Crystal & Symmetry & Case & Functional & Result \\
\hline
InTe (indium monotelluride) & Pnnm, orthorhombic & carriers: holes & PBEsol, with HSE06's band energies & μp along the axis of maximum hole mobility, from full matrix elements 160 cm2/V·s; p-type weighted mobility μp(md*/m0)^(3/2) 87 cm2/V·s; hole momentum relaxation time 40 fs; absolute value of the Seebeck coefficient S at p = 10¹⁸ cm⁻³ (p-type, same model) 430 uV/K; acoustic-phonon contribution to the hole resistivity, to the nearest 5% 5 %; HSE06 valence-band density-of-states mass 0.69 m₀ \\
AgSe & Pa-3, cubic & carriers: holes & PBEsol, with HSE06's band energies & μp along the axis of maximum hole mobility, from full matrix elements 3 cm2/V·s; p-type weighted mobility μp(md*/m0)^(3/2) 85 cm2/V·s; hole momentum relaxation time 3 fs; absolute value of the Seebeck coefficient S at p = 10¹⁸ cm⁻³ (p-type, same model) 710 uV/K; acoustic-phonon contribution to the hole resistivity, to the nearest 5% 25 %; HSE06 valence-band density-of-states mass 10.14 m₀ \\
BN & P-6m2 & carriers: holes & PBEsol, with HSE06's band energies & μp along the axis of maximum hole mobility, from full matrix elements 220 cm2/V·s; in-plane hole mobility (ab plane of a tetragonal, trigonal or hexagonal crystal) 220 cm2/V·s; μh along c (tetragonal, trigonal or hexagonal) 6 cm2/V·s; p-type weighted mobility μp(md*/m0)^(3/2) 2100 cm2/V·s; hole momentum relaxation time 130 fs; absolute value of the Seebeck coefficient S at p = 10¹⁸ cm⁻³ (p-type, same model) 670 uV/K \\
SnGeO3 & R-3, rhombohedral & carriers: holes & PBEsol, with HSE06's band energies & μp along the axis of maximum hole mobility, from full matrix elements 120 cm2/V·s; in-plane hole mobility (ab plane of a tetragonal, trigonal or hexagonal crystal) 76 cm2/V·s; μh along c (tetragonal, trigonal or hexagonal) 120 cm2/V·s; p-type weighted mobility μp(md*/m0)^(3/2) 44 cm2/V·s; hole momentum relaxation time 29 fs; absolute value of the Seebeck coefficient S at p = 10¹⁸ cm⁻³ (p-type, same model) 380 uV/K \\
ZnBe3Se4 & P-43m & carriers: holes & PBEsol, with HSE06's band energies & μp along the axis of maximum hole mobility, from full matrix elements 130 cm2/V·s; p-type weighted mobility μp(md*/m0)^(3/2) 140 cm2/V·s; hole momentum relaxation time 48 fs; absolute value of the Seebeck coefficient S at p = 10¹⁸ cm⁻³ (p-type, same model) 450 uV/K; acoustic-phonon contribution to the hole resistivity, to the nearest 5% 15 %; HSE06 valence-band density-of-states mass 1.03 m₀ \\
ZrAuGa & F-43m, cubic & carriers: holes & PBEsol, with HSE06's band energies & μp along the axis of maximum hole mobility, from full matrix elements 66 cm2/V·s; p-type weighted mobility μp(md*/m0)^(3/2) 260 cm2/V·s; hole momentum relaxation time 52 fs; absolute value of the Seebeck coefficient S at p = 10¹⁸ cm⁻³ (p-type, same model) 570 uV/K; acoustic-phonon contribution to the hole resistivity, to the nearest 5% 45 %; HSE06 valence-band density-of-states mass 2.52 m₀ \\
WMo2Se2S4 & P3m1, trigonal & carriers: holes & PBEsol, with HSE06's band energies & μp along the axis of maximum hole mobility, from full matrix elements 1200 cm2/V·s; mobility of holes parallel to the basal plane 1200 cm2/V·s; μh along c (tetragonal, trigonal or hexagonal) 14 cm2/V·s; p-type weighted mobility μp(md*/m0)^(3/2) 700 cm2/V·s; hole momentum relaxation time 290 fs; absolute value of the Seebeck coefficient S at p = 10¹⁸ cm⁻³ (p-type, same model) 410 uV/K \\
CdSiP2 (cadmium silicon phosphide) & I-42d, tetragonal & carriers: holes & PBEsol, with HSE06's band energies & μp along the axis of maximum hole mobility, from full matrix elements 440 cm2/V·s; in-plane hole mobility (ab plane of a tetragonal, trigonal or hexagonal crystal) 250 cm2/V·s; μh along c (tetragonal, trigonal or hexagonal) 440 cm2/V·s; p-type weighted mobility μp(md*/m0)^(3/2) 88 cm2/V·s; hole momentum relaxation time 82 fs; absolute value of the Seebeck coefficient S at p = 10¹⁸ cm⁻³ (p-type, same model) 350 uV/K \\
B3 aluminum antimonide & - & carriers: holes & PBEsol, with HSE06's band energies & μp along the axis of maximum hole mobility, from full matrix elements 540 cm2/V·s; p-type weighted mobility μp(md*/m0)^(3/2) 250 cm2/V·s; hole momentum relaxation time 120 fs; absolute value of the Seebeck coefficient S at p = 10¹⁸ cm⁻³ (p-type, same model) 370 uV/K; acoustic-phonon contribution to the hole resistivity, to the nearest 5% 30 %; HSE06 valence-band density-of-states mass 0.61 m₀ \\
cubic K2Sn2O3 & - & carriers: holes & PBEsol, with HSE06's band energies & μp along the axis of maximum hole mobility, from full matrix elements 210 cm2/V·s; p-type weighted mobility μp(md*/m0)^(3/2) 27 cm2/V·s; hole momentum relaxation time 32 fs; absolute value of the Seebeck coefficient S at p = 10¹⁸ cm⁻³ (p-type, same model) 280 uV/K; acoustic-phonon contribution to the hole resistivity, to the nearest 5% 0.00 %; HSE06 valence-band density-of-states mass 0.25 m₀ \\